First-principles data

ZnSn2CdO4 in I4mm (keeping the MgSn2ZnO4 lattice) was studied in PBE+D3(BJ) (remark: doubtful), where its harmonic average of the effective mass of holes over crystal directions equals 2.013 m_e. Zn5Mg3O8 in Pm was studied in PW91, where its harmonic average of the effective mass of holes over crystal directions equals 0.768 m_e. Within DFT-PBEsol, InAlS3 in R3c (-1% biaxial strain in the (0001) plane) is found to have a harmonic average of the effective mass of holes over crystal directions of 0.633 m_e. Within revPBE, YScGaN3 in P3m1 is found to have a harmonic average of the effective mass of holes over crystal directions of 0.650 m_e. Within DFT-PBEsol, InGa2P3 in I-4m2 is found to have a harmonic average of the effective mass of holes over crystal directions of 0.183 m_e. Within DFT-PBE, Ge3Si3N8 in Pm (uniaxially strained by -3% along [001]) is found to have a harmonic average of the effective mass of holes over crystal directions of 1.202 m_e. Sn2ZrS6 in P-3m1 was studied in DFT (r2SCAN), where its harmonic average of the effective mass of holes over crystal directions equals 0.894 m_e. Ge2SeTe in Pmn21 (+1.12% shear strain between [001] and [010]) was studied in DFT (r2SCAN), where its harmonic average of the effective mass of holes over crystal directions equals 0.205 m_e. Within PBE+D3(BJ), Ga4SeS3 in P3m1 (+1.6% equibiaxial strain in (0001), other strain components zero) is found to have a harmonic average of the effective mass of holes over crystal directions of 0.331 m_e, a strain energy per atom of 4.094 meV per atom and a mean in-plane normal stress in the tension-positive convention of 1.978 GPa. Within DFT-PBE, GeZrO3 in Amm2 is found to have a harmonic average of the effective mass of holes over crystal directions of 0.869 m_e. Within PBE+D2, a nanosheet of InS (in-plane uniaxial ε = -1.6%, ⊥ shortest lattice translation) (remark: doubtful) is found to have a harmonic average of the effective mass of holes over crystal directions of 4.112 m_e. Within PBE+D3(BJ), montroydite (HgO) in Pnma (sheared by +0.75% between the [001] and [100] axes) is found to have a harmonic average of the effective mass of holes over crystal directions of 1.277 m_e, a strain energy per atom of 0.024 meV per atom and a τ of 0.059 GPa. W4S5Se3 in Pm (biaxial ε∥ = +3%, (001) plane) was studied in DFT (LDA), where its harmonic average of the effective mass of holes over crystal directions equals 0.647 m_e. Sb2O3 in Pccn (biaxial ε∥ = -0.5%, (010) plane) was studied in DFT-PBEsol, where its harmonic average of the effective mass of holes over crystal directions equals 0.841 m_e, its strain energy per atom equals 0.255 meV per atom and its mean in-plane normal stress in the tension-positive convention equals -0.412 GPa. Within DFT (r2SCAN), Mg4S3Te in Pm (uniaxially strained by +2.25% along [010]) is found to have a harmonic average of the effective mass of holes over crystal directions of 0.752 m_e, a strain energy per atom of 2.006 meV per atom and a uniaxial tensile stress (negative in compression) of 1.119 GPa. Within PW91, InScY2N4 in I-4m2 (biaxial ε∥ = +4.5%, (001) plane) (remark: doubtful) is found to have a harmonic average of the effective mass of holes over crystal directions of 0.359 m_e.